Computed values

Q: What does transition-state theory on r2SCAN+rVV10 give for the reaction MoCl5 → MoCl4* + Cl* at a full inhibitor layer of imidazole (bound by imidazole → C3H3N2* + ½ H2; 6.1 per nm²), less one molecule per cell, on clean W(110) surface (1.48 nm² cell, gas at 10 Pa) (remark: not checked against measurements; each molecule is taken to wait as the bound ion; the adsorbed precursor is ionized, so this holds only at about one per cell; the inhibitors move aside, over an unknown barrier; with estimated vibrations)?
A: The log10 of forward reaction events per site per second at 400 °C, disregarding the reverse reaction is 4.1.

Q: What does transition-state theory on optB88-vdW//r2SCAN+rVV10 give for tricarbonyl(trimethylenemethane)ruthenium adsorbed on a full inhibitor layer of aniline (bound by aniline + OH* → C6H6N* + H2O; 4.3 per nm²), less one molecule per cell, on amorphous InGaZnO4 with 6.9×10¹⁴ OH/cm² (1.16 nm² cell, gas at 10 Pa) (remark: not checked against measurements; one patch of a glass that a learned potential made; the slab has a lower form; with estimated vibrations)?
A: The common logarithm of the fraction of sites occupied by the intact molecule at equilibrium at 250 °C, disregarding reactions is -5.8.

Task: estimate the transition-state theory on rev-vdW-DF2//r2SCAN+rVV10 result for the reaction [C6H5O]* + Ru(EtCp)2 → EtCp* + [C6H5O]Ru(EtCp) (Ru(EtCp)2 = bis(ethylcyclopentadienyl)ruthenium) at a full inhibitor layer of phenol (bound by phenol + OH* → C6H5O* + H2O; 4.1 per nm²), less one molecule per cell, on amorphous SiO2 with 4.1×10¹⁴ OH/cm² (1.45 nm² cell, gas at 10 Pa) (remark: not checked against measurements; from a constrained structure, not a true saddle; one patch of a glass that a learned potential made; the slab has a lower form; with estimated vibrations).
Answer: Arrhenius activation energy of the reaction from the adsorbed state at 250 °C 4.62 eV, base-10 logarithm of the unimolecular rate constant from the adsorbed state in s⁻¹ at 250 °C -33.4 and log10 of the reactive sticking probability at 250 °C -45.3

Task: estimate the transition-state theory on rev-vdW-DF2//r2SCAN+rVV10 result for the reaction Ru(EtCp)(NC4H4) → C11H12NRu* + H* (by C-H scission, on the surface's metal atoms; Ru(EtCp)(NC4H4) = (ethylcyclopentadienyl)(pyrrolyl)ruthenium) at a full inhibitor layer of butanethiol (bound by BuSH → C4H9S* + ½ H2; 5.6 per nm²), less one molecule per cell, on TiN(100) (clean surface) (1.78 nm² cell, gas at 10 Pa) (remark: not checked against measurements; from a constrained structure, not a true saddle; the reference layer relaxed to a lower form; with estimated vibrations).
Answer: Arrhenius activation energy of the reaction from the adsorbed state at 250 °C 4.45 eV, base-10 logarithm of the unimolecular rate constant from the adsorbed state in s⁻¹ at 250 °C -29.7 and log10 of the reactive sticking probability at 250 °C -44.1

Task: estimate the transition-state theory on optB88-vdW//r2SCAN+rVV10 result for bis(tert-butylimido)bis(dimethylamido)molybdenum adsorbed on amorphous HfO2 with 6.7×10¹⁴ OH/cm² (2.39 nm² cell) (remark: not checked against measurements; one patch of a glass that a learned potential made).
Answer: activation energy of non-dissociative desorption at 250 °C (Arrhenius) 1.55 eV, log10 of the rate coefficient for molecular desorption in s⁻¹ at 150 °C 5.0, log10 of the rate coefficient for molecular desorption in s⁻¹ at 250 °C 8.5, log10 of the rate coefficient for molecular desorption in s⁻¹ at 350 °C 10.9 and log10 of the rate coefficient for molecular desorption in s⁻¹ at 450 °C 12.6

Q: What does rev-vdW-DF2//r2SCAN+rVV10 give for tricarbonyl(trimethylenemethane)ruthenium adsorbed on a full inhibitor layer of pinacolborane (bound by HBpin → BC6H12O2* + ½ H2; 2.5 per nm²) on clean Ru(0001) surface (1.57 nm² cell) (remark: not checked against measurements)?
A: The adsorption energy for molecular (undissociated) adsorption, negative if favorable is -0.36 eV.

Task: estimate the rev-vdW-DF2//r2SCAN+rVV10 result for the reaction C2H5S2* → C2H4S + SH* at a full inhibitor layer of 1,2-ethanedithiol (bound by ethanedithiol → C2H5S2* + ½ H2; 6.1 per nm²) on clean Cu(111) surface (1.48 nm² cell) (remark: r2SCAN+rVV10 missed its lab check on layers' densities and losses; its electronic state is in doubt).
Answer: E_a 1.85 eV

Q: What does transition-state theory on optB88-vdW//r2SCAN+rVV10 give for the reaction C4H9S* → C4H9* + S* at a full inhibitor layer of butanethiol (bound by BuSH → C4H9S* + ½ H2; 5.0 per nm²) on 0.50 ML O/Mo(110) in the (2×1) phase (3-fold hollow sites) (1.82 nm² cell) (remark: r2SCAN+rVV10 missed its lab check on layers' densities and losses; with estimated vibrations)?
A: The lg(k_forward/s⁻¹) at 250 °C is 3.7.

Q: What does r2SCAN+rVV10 give for B2H6 adsorbed on Ge(100)-(2×1), with one H on each dimer atom (1.28 nm² cell)?
A: The nearest-neighbor distance from the molecule's B to surface H is 2.88 Å.

Task: estimate the transition-state theory on optB88-vdW//r2SCAN+rVV10 result for the reaction O-H* + Si3H8 → O-SiH(SiH3)2* + H2 on amorphous Al2O3 with 7.2×10¹⁴ OH/cm² (1.11 nm² cell, gas at 10 Pa) (remark: r2SCAN+rVV10 missed its lab check on sticking probabilities; a higher saddle may lie on the way; an unconfirmed saddle; an upper limit; from a constrained structure, not a true saddle; includes a surface proton's move; one patch of a glass that a learned potential made; other bonds change too; the slab has a lower form).
Answer: base-10 logarithm of the unimolecular rate constant from the adsorbed state in s⁻¹ at 250 °C 0.8

Task: estimate the transition-state theory on r2SCAN+rVV10 result for the reaction [C3H9O3Si]* + Ru(tmm)(CO)3 → [C3H9O3Si]Ru(tmm)(CO)2* + CO (Ru(tmm)(CO)3 = tricarbonyl(trimethylenemethane)ruthenium) at a full inhibitor layer of trimethoxy(propyl)silane (bound by Si(nPr)(OMe)3 → SiC6H15O3* + ½ H2; 1.4 per nm²) on clean Co(0001) surface (1.47 nm² cell, gas at 10 Pa) (remark: not checked against measurements; an upper limit; from a constrained structure, not a true saddle; the final products' energy is unknown; the true top may be higher; with estimated vibrations).
Answer: log10 of the site-normalized net reaction rate in s⁻¹ at 150 °C, with competing channels neglected -22.3, log10 of the site-normalized net reaction rate in s⁻¹ at 250 °C, with competing channels neglected -18.3 and log10 of the site-normalized net reaction rate in s⁻¹ at 350 °C, with competing channels neglected -15.5

Task: estimate the transition-state theory on optB88-vdW//r2SCAN+rVV10 result for the reaction [C8H17O3P]H* + Ru(EtCp)2 → [C8H17O3P]Ru(EtCp)* + EtCpH (Ru(EtCp)2 = bis(ethylcyclopentadienyl)ruthenium) at a full inhibitor layer of octylphosphonic acid (bound by OctPO3H2 + NH2* → PC8H18O3* + NH3; 4.3 per nm²), less one molecule per cell, on a-Si3N4 slab terminated by NH2 (4.3 nm⁻²) and NH (4.3 nm⁻²) (1.16 nm² cell, gas at 10 Pa) (remark: not checked against measurements; from a constrained structure, not a true saddle; its edge-sharing tetrahedra may be unusually reactive; one patch of a glass that a learned potential made; the reference layer relaxed to a lower form; the slab has a lower form; with estimated vibrations).
Answer: Arrhenius activation energy of the reaction from the adsorbed state at 250 °C 1.67 eV, base-10 logarithm of the unimolecular rate constant from the adsorbed state in s⁻¹ at 250 °C -3.1, log10 of the rate constant of the reverse reaction in s⁻¹ at 250 °C 10.4 and log10 of forward reaction events per site per second at 250 °C, disregarding the reverse reaction -10.1

Q: What does r2SCAN+rVV10 give for tetrakis(ethylmethylamido)hafnium adsorbed on Si(100)-(2×1), with one NH2 and one H on each dimer, and every NH2 on the same side of the row (1.18 nm² cell) (remark: crowded by its periodic images)?
A: The nearest-neighbor distance from the molecule's Hf to surface N is 2.59 Å and the nearest-neighbor distance from the molecule's N to surface H is 2.12 Å.

Task: estimate the optB88-vdW//r2SCAN+rVV10 result for the reaction MoOF3* + H2 → MoHF3(OH)* on disordered RuO2 layer on Ru(0001), with 3.8 OH per nm² (a model of ruthenium's native oxide), carrying the product of O-H* + MoOF4 → O-MoOF3* + HF (1.57 nm² cell) (remark: not checked against measurements; its electronic state is in doubt; one patch of a glass that a learned potential made).
Answer: energy barrier with respect to the adsorbed state 1.99 eV, TS energy relative to separated reactants 1.87 eV and reaction energy to the adsorbed products, relative to the separated reactants 1.02 eV